DFT results

With r2SCAN with spin-orbit coupling, we obtain for RbHf2AsS3 (#8) a fraction of the CBM spin texture along a single axis (r2SCAN) of 100 %, a r2SCAN spin splitting at the conduction band minimum of 7 meV, a r²SCAN VB-edge uniaxial spin fraction of 99 %, a spin splitting at the top of the valence band with the r2SCAN meta-GGA of 20 meV and an αR (CBM, r2SCAN) of 0.39 eV Å. With r2SCAN with spin-orbit coupling, we obtain for IrSbTe (#198) a fraction of the CBM spin texture along a single axis (r2SCAN) of 33 %, a r2SCAN spin splitting at the conduction band minimum of 0.000 meV, a spin splitting at the top of the valence band with the r2SCAN meta-GGA of 49 meV, an αR (CBM, r2SCAN) of 0.06 eV Å and a r2SCAN VBM valley splitting of 49 meV. Calculations on ZnInGaTe4 (I-4) with r2SCAN with spin-orbit coupling yield a fraction of the CBM spin texture along a single axis (r2SCAN) of 50 % and a r2SCAN VBM valley splitting of 0.000 meV. Calculations on CsSnBiAs2 (#156) with r2SCAN with spin-orbit coupling yield a fraction of the CBM spin texture along a single axis (r2SCAN) of 50 %, a r2SCAN spin splitting at the conduction band minimum of 197 meV, a spin splitting at the top of the valence band with the r2SCAN meta-GGA of 65 meV, an αR (CBM, r2SCAN) of 1.86 eV Å and a r2SCAN VBM valley splitting of 0.000 meV. With r2SCAN with spin-orbit coupling, we obtain for Pb3InSe3Cl (#160) a fraction of the CBM spin texture along a single axis (r2SCAN) of 50 %, a r2SCAN spin splitting at the conduction band minimum of 225 meV, a r²SCAN VB-edge uniaxial spin fraction of 50 %, a spin splitting at the top of the valence band with the r2SCAN meta-GGA of 83 meV and an αR (CBM, r2SCAN) of 3.10 eV Å. With r2SCAN with spin-orbit coupling, we obtain for Hg2SiTe4 (I-4) a fraction of the CBM spin texture along a single axis (r2SCAN) of 50 %, a r2SCAN spin splitting at the conduction band minimum of 2 meV, a spin splitting at the top of the valence band with the r2SCAN meta-GGA of 1 meV, a split-off energy Δ0 at the VBM in r²SCAN of 0.752 eV and a r²SCAN linear spin-splitting constant α_CBM of 0.31 eV Å. With r2SCAN with spin-orbit coupling, we obtain for thiogallate-type Hg2GeSe4 a fraction of the CBM spin texture along a single axis (r2SCAN) of 50 %, a r2SCAN spin splitting at the conduction band minimum of 0.000 meV, a spin splitting at the top of the valence band with the r2SCAN meta-GGA of 0.000 meV, a split-off energy Δ0 at the VBM in r²SCAN of 0.303 eV and a r²SCAN linear spin-splitting constant α_CBM of 0.08 eV Å. With r2SCAN with spin-orbit coupling, we obtain for AgInTe2 (#26) a fraction of the CBM spin texture along a single axis (r2SCAN) of 87 %, a r2SCAN spin splitting at the conduction band minimum of 0.000 meV, a r²SCAN VB-edge uniaxial spin fraction of 76 %, a spin splitting at the top of the valence band with the r2SCAN meta-GGA of 0.000 meV and a r²SCAN linear spin-splitting constant α_CBM of 0.17 eV Å. With r2SCAN with spin-orbit coupling, we obtain for PbHgZrS4 (#82) a fraction of the CBM spin texture along a single axis (r2SCAN) of 50 %, a r2SCAN spin splitting at the conduction band minimum of 469 meV, a r²SCAN VB-edge uniaxial spin fraction of 50 %, a spin splitting at the top of the valence band with the r2SCAN meta-GGA of 2 meV and a r²SCAN linear spin-splitting constant α_CBM of 1.90 eV Å. Calculations on IrSbS (Pca21) with r2SCAN with spin-orbit coupling yield a fraction of the CBM spin texture along a single axis (r2SCAN) of 81 %, a r2SCAN spin splitting at the conduction band minimum of 10 meV, a r²SCAN VB-edge uniaxial spin fraction of 100 %, a spin splitting at the top of the valence band with the r2SCAN meta-GGA of 82 meV and an αR (CBM, r2SCAN) of 0.24 eV Å. Calculations on BiCuHgS3 (#7) with r2SCAN with spin-orbit coupling yield a fraction of the CBM spin texture along a single axis (r2SCAN) of 95 %, a r2SCAN spin splitting at the conduction band minimum of 46 meV, a spin splitting at the top of the valence band with the r2SCAN meta-GGA of 65 meV, an αR (CBM, r2SCAN) of 0.30 eV Å and a r2SCAN VBM valley splitting of 65 meV. With r2SCAN with spin-orbit coupling, we obtain for stannite Cu2ZnSiTe4 a fraction of the CBM spin texture along a single axis (r2SCAN) of 64 %, an overall proportion of CBM spin polarization along one axis from r2SCAN of 50 % and a r2SCAN VBM valley splitting of 0.000 meV. With r2SCAN with spin-orbit coupling, we obtain for BiInSe2S (#160) a fraction of the CBM spin texture along a single axis (r2SCAN) of 50 %, a r2SCAN spin splitting at the conduction band minimum of 150 meV, a spin splitting at the top of the valence band with the r2SCAN meta-GGA of 83 meV, a r²SCAN linear spin-splitting constant α_CBM of 1.40 eV Å and a r2SCAN VBM valley splitting of 0.000 meV. With r2SCAN with spin-orbit coupling, we obtain for MgHgSe2 (P-4m2) a fraction of the CBM spin texture along a single axis (r2SCAN) of 50 %, an overall proportion of CBM spin polarization along one axis from r2SCAN of 50 % and a r2SCAN VBM valley splitting of 0.000 meV. Calculations on Rb3HfSbS2 (#8) with r2SCAN with spin-orbit coupling yield a fraction of the CBM spin texture along a single axis (r2SCAN) of 100 %, a r2SCAN spin splitting at the conduction band minimum of 27 meV, a r²SCAN VB-edge uniaxial spin fraction of 100 %, a spin splitting at the top of the valence band with the r2SCAN meta-GGA of 45 meV and an αR (CBM, r2SCAN) of 0.85 eV Å. Calculations on SrLaSn2As3 (R3m) with r2SCAN with spin-orbit coupling yield a fraction of the CBM spin texture along a single axis (r2SCAN) of 50 %, a r2SCAN spin splitting at the conduction band minimum of 34 meV, a r²SCAN VB-edge uniaxial spin fraction of 50 %, a spin splitting at the top of the valence band with the r2SCAN meta-GGA of 26 meV and an αR (CBM, r2SCAN) of 0.91 eV Å. Calculations on Nb3TeCl7 (#156) with r2SCAN with spin-orbit coupling yield a fraction of the CBM spin texture along a single axis (r2SCAN) of 94 %, a r2SCAN spin splitting at the conduction band minimum of 1 meV, a r²SCAN VB-edge uniaxial spin fraction of 67 %, a spin splitting at the top of the valence band with the r2SCAN meta-GGA of 5 meV and a r²SCAN linear spin-splitting constant α_CBM of 0.06 eV Å. Calculations on NaSr2SbS4 (#8) with r2SCAN with spin-orbit coupling yield a fraction of the CBM spin texture along a single axis (r2SCAN) of 84 % and a r2SCAN VBM valley splitting of 0.000 meV. With r2SCAN with spin-orbit coupling, we obtain for KSnBiAs2 (#156) a fraction of the CBM spin texture along a single axis (r2SCAN) of 50 %, a r2SCAN spin splitting at the conduction band minimum of 121 meV, a spin splitting at the top of the valence band with the r2SCAN meta-GGA of 70 meV, an αR (CBM, r2SCAN) of 1.81 eV Å and a r2SCAN VBM valley splitting of 0.000 meV. With r2SCAN with spin-orbit coupling, we obtain for Cu2HgI4 (#82) a fraction of the CBM spin texture along a single axis (r2SCAN) of 50 %, an overall proportion of CBM spin polarization along one axis from r2SCAN of 50 % and a r2SCAN VBM valley splitting of 0.000 meV. Calculations on IrAsSe (#29) with r2SCAN with spin-orbit coupling yield a fraction of the CBM spin texture along a single axis (r2SCAN) of 85 %, a r2SCAN spin splitting at the conduction band minimum of 10 meV, a spin splitting at the top of the valence band with the r2SCAN meta-GGA of 58 meV, an αR (CBM, r2SCAN) of 0.23 eV Å and a r2SCAN VBM valley splitting of 0.000 meV. With r2SCAN with spin-orbit coupling, we obtain for Bi2InPSe3 (#156) a fraction of the CBM spin texture along a single axis (r2SCAN) of 50 %, a r2SCAN spin splitting at the conduction band minimum of 24 meV, a spin splitting at the top of the valence band with the r2SCAN meta-GGA of 65 meV, an αR (CBM, r2SCAN) of 0.76 eV Å and a r2SCAN VBM valley splitting of 0.000 meV. Calculations on ordered Ga2Ge0.5Si0.5Te (#82) with r2SCAN with spin-orbit coupling yield a fraction of the CBM spin texture along a single axis (r2SCAN) of 90 %, an overall proportion of CBM spin polarization along one axis from r2SCAN of 49 % and a r2SCAN VBM valley splitting of 0.000 meV. With r2SCAN with spin-orbit coupling, we obtain for Rb3AuSn4 (#44) a fraction of the CBM spin texture along a single axis (r2SCAN) of 60 %, a r2SCAN spin splitting at the conduction band minimum of 10 meV, a spin splitting at the top of the valence band with the r2SCAN meta-GGA of 6 meV, an αR (CBM, r2SCAN) of 0.24 eV Å and a r2SCAN VBM valley splitting of 6 meV.